First-principles data

crystal  system  functional  remark  result
bare TiN(100) modified by 3:1 Cl-for-N replacement (2.8/nm²)  recoil ejection of TiCl from the surface, single trajectory, E_recoil = 10.74 eV, TiCl with its bridging ligands kicked collectively along the outward normal, 1 Ti–N + 3 Ti–Cl + 1 Cl–Ti bonds to the surface, Ti depth 0.48 Å below the top atom, cell area 0.71 nm², 0 K  r²SCAN molecular dynamics  -  force pulling the TiCl fragment back toward the surface at 89.75 fs 2.12 eV/Å; force pulling the TiCl fragment back toward the surface at 110.06 fs 1.72 eV/Å; force pulling the TiCl fragment back toward the surface at 132.97 fs 1.06 eV/Å; force pulling the TiCl fragment back toward the surface at 159.8 fs 0.57 eV/Å
a-Al₂SiO₅  reaction Al-O + HCl → Al-Cl + H-O of one molecule with one Al-O bond, single representative site, r(Al–O) = 1.75 Å, 4 O on the attacked Al, 1 Si + 2 Al on the leaving O, angles to the bond 116°/150°  PBE0-D3(BJ) on r²SCAN+rVV10 geometries  not checked against measurements; a learned potential made the glass; the search is unsure in glasses with a metal  insertion energy of the intact molecule from the gas phase to a site beside the bond in the empty glass 3.52 eV